Calculated properties

## monoclinic Cd8Se7Te (Pm, #6)
SG4 results
computed widest gap near the Fermi level: 0.507 eV
computed gap between filled and empty levels: 0.507 eV